Li2YIO6 in R-3, No. 148 was studied in r2SCAN, where its D_calc equals 4.68 g/cm3, its formation energy with respect to competing phases equals -9 meV/atom and its cohesive energy per atom equals 4.47 eV per atom.
Within r2SCAN, TaW2Tc in F-43m is found to have an E_f of -0.2 eV per atom.
Rh3PbSn2 in P6/mmm, No. 191 was studied in r2SCAN, where its net magnetic moment μ equals 0.0 μB/atom.
Within HSE06, Sr3Pb4Te7 in R3, No. 146 is found to have a theoretical E_g (direct) of 2.21 eV.